Calculations on an isolated H⁰–Ru⁰ atom pair (lowest electronic state found, spin-unrestricted) with scalar-relativistic r2SCAN yield a N↑ − N↓ at 0.6 Å separation of 3, a N↑ − N↓ at 0.7 Å separation of 3, a N↑ − N↓ at 0.8 Å separation of 3, a N↑ − N↓ at 0.9 Å separation of 3, a N↑ − N↓ at 1 Å separation of 3 and a N↑ − N↓ at 1.1 Å separation of 3.
With scalar-relativistic r2SCAN, we obtain for an isolated Ar⁰–Se⁰ atom pair (lowest electronic state found, spin-unrestricted) a N↑ − N↓ at 0.2 Å separation of 2, a N↑ − N↓ at 0.25 Å separation of 2, a N↑ − N↓ at 0.3 Å separation of 2, a N↑ − N↓ at 0.35 Å separation of 2, a N↑ − N↓ at 0.4 Å separation of 2 and a N↑ − N↓ at 0.45 Å separation of 2.
With scalar-relativistic MP2, we obtain for an isolated H⁰–Lu⁰ atom pair (lowest electronic state found, spin-unrestricted) (remark: unlike r2SCAN's) a N↑ − N↓ at 0.45 Å separation of 0.00 and a N↑ − N↓ at 0.5 Å separation of 0.00.
With scalar-relativistic ωB97M-V, we obtain for an isolated Co⁰–Cd⁰ atom pair (lowest electronic state found, spin-unrestricted) (remark: unlike r2SCAN's) a N↑ − N↓ at 0.45 Å separation of 1.
With scalar-relativistic r2SCAN, we obtain for an isolated F⁰–Si⁰ atom pair (lowest electronic state found, spin-unrestricted) a N↑ − N↓ at 0.35 Å separation of 1, a N↑ − N↓ at 0.4 Å separation of 1, a N↑ − N↓ at 0.45 Å separation of 1, a N↑ − N↓ at 0.5 Å separation of 1, a N↑ − N↓ at 0.6 Å separation of 1 and a N↑ − N↓ at 0.7 Å separation of 3.
Calculations on an isolated pair of neutral Xe and Pt atoms (lowest electronic state found, spin-unrestricted) with scalar-relativistic r2SCAN yield a N↑ − N↓ at 1.6 Å separation of 0.00, a N↑ − N↓ at 1.8 Å separation of 0.00, a N↑ − N↓ at 2 Å separation of 0.00, a N↑ − N↓ at 2.2 Å separation of 0.00 and a N↑ − N↓ at 2.4 Å separation of 0.00.
With scalar-relativistic r2SCAN, we obtain for an isolated pair of neutral Kr and Re atoms (lowest electronic state found, spin-unrestricted) a N↑ − N↓ at 0.8 Å separation of 1, a N↑ − N↓ at 0.9 Å separation of 1, a N↑ − N↓ at 1 Å separation of 3, a N↑ − N↓ at 1.1 Å separation of 1, a N↑ − N↓ at 1.2 Å separation of 1 and a N↑ − N↓ at 1.3 Å separation of 1.
Calculations on an isolated pair of neutral Be and Ar atoms (lowest electronic state found, spin-unrestricted) with scalar-relativistic r2SCAN yield a N↑ − N↓ at 1.3 Å separation of 0.00, a N↑ − N↓ at 1.4 Å separation of 0.00, a N↑ − N↓ at 1.5 Å separation of 0.00, a N↑ − N↓ at 1.6 Å separation of 0.00, a N↑ − N↓ at 1.8 Å separation of 0.00 and a N↑ − N↓ at 2 Å separation of 0.00.
Calculations on an isolated Mo⁰–Ir⁰ atom pair (lowest electronic state found, spin-unrestricted) with scalar-relativistic PBE0 (remark: unlike r2SCAN's) yield a N↑ − N↓ at 0.35 Å separation of 3 and a N↑ − N↓ at 0.45 Å separation of 5.
Calculations on an isolated Kr⁰–Sb⁰ atom pair (lowest electronic state found, spin-unrestricted) with scalar-relativistic MP2 (remark: unlike r2SCAN's) yield a N↑ − N↓ at 0.4 Å separation of 1, a N↑ − N↓ at 0.5 Å separation of 3 and a N↑ − N↓ at 0.7 Å separation of 1.
With scalar-relativistic r2SCAN, we obtain for an isolated pair of neutral Ar and Pt atoms (lowest electronic state found, spin-unrestricted) a N↑ − N↓ at 2.2 Å separation of 0.00, a N↑ − N↓ at 2.4 Å separation of 2, a N↑ − N↓ at 2.6 Å separation of 2 and a N↑ − N↓ at 2.8 Å separation of 2.
Calculations on an isolated Ti⁰–Se⁰ atom pair (lowest electronic state found, spin-unrestricted) with scalar-relativistic r2SCAN yield a N↑ − N↓ at 0.6 Å separation of 0.00, a N↑ − N↓ at 0.7 Å separation of 0.00, a N↑ − N↓ at 0.8 Å separation of 0.00, a N↑ − N↓ at 0.9 Å separation of 0.00, a N↑ − N↓ at 1 Å separation of 2 and a N↑ − N↓ at 1.1 Å separation of 4.
Calculations on an isolated P⁰–V⁰ atom pair (lowest electronic state found, spin-unrestricted) with scalar-relativistic CCSD(T) (remark: unlike r2SCAN's) yield a N↑ − N↓ at 0.8 Å separation of 0.00 and a N↑ − N↓ at 1.4 Å separation of 2.
Calculations on an isolated Al⁰–V⁰ atom pair (lowest electronic state found, spin-unrestricted) with scalar-relativistic ωB97M-V (remark: unlike r2SCAN's) yield a N↑ − N↓ at 0.8 Å separation of 2 and a N↑ − N↓ at 2.2 Å separation of 4.
Calculations on an isolated Cd⁰–Re⁰ atom pair (lowest electronic state found, spin-unrestricted) with scalar-relativistic MP2 (remark: unlike r2SCAN's) yield a N↑ − N↓ at 1.8 Å separation of 5.
With scalar-relativistic CCSD(T), we obtain for an isolated V⁰–Y⁰ atom pair (lowest electronic state found, spin-unrestricted) (remark: unlike r2SCAN's) a N↑ − N↓ at 0.45 Å separation of 2, a N↑ − N↓ at 1.2 Å separation of 2, a N↑ − N↓ at 1.3 Å separation of 2, a N↑ − N↓ at 1.4 Å separation of 2, a N↑ − N↓ at 1.5 Å separation of 2 and a N↑ − N↓ at 1.6 Å separation of 2.